Simulation summary

CsAgO2 [Cmcm] was studied in r2SCAN+rVV10, where its mass per unit volume equals 4.88 g/cm³, its energy above the lowest-energy combination of other phases equals -12 meV per atom and its E$_{coh}$ equals 3.20 eV/atom.
orthorhombic LaBi$_3$O$_2$S$_4$ [Pmma] was studied in DFT (PBE), where its ΔE$_f$ equals -1.2 eV/atom.
Within HSE06 hybrid DFT, rhombohedral Ba$_2$B$_2$O$_3$F$_4$ [R32] is found to have a computed smallest valence-to-conduction band separation at the same k-point of 7.97 eV, a mass per unit volume of 4.71 g/cm³ and an energy above the lowest-energy combination of other phases of 38 meV per atom.
orthorhombic YRh$_3$Si$_2$ [Imma] was studied in r2SCAN meta-GGA, where its elastic shear modulus equals 103 GPa and its Young's modulus equals 262 GPa.
tetragonal CeTc$_2$P$_2$ [I4/mmm] was studied in DFT (PBE), where its computed electronic band gap equals 0.0 eV.
tetragonal K$_7$Co$_8$O$_{16}$ [P4mm] was studied in r2SCAN+U, where its mass per unit volume equals 3.64 g/cm³, its energy above the lowest-energy combination of other phases equals 58 meV per atom and its electronic DOS g(E$_F$) equals 0.15 per eV per atom.
LiNiPO4·3H2O [P3] was studied in r2SCAN+U+rVV10, where its ΔE$_f$ equals -1.6 eV/atom.
monoclinic Ni3ZnB2 [No. 12] was studied in r2SCAN meta-GGA, where its occupied Ni d-band center equals -2.62 eV.